## C1 (CaF2-type) NiSi$_{2}$ with Ni substituted on Si sites at the Σ11 (113)[1-10] symmetric tilt grain boundary, one antisite per 0.72 nm² of boundary area
RPBE results
remark: not checked against measurements
segregation energy from a substitutional site in bulk NiSi2 (negative if bound) (most stable site): -0.01 eV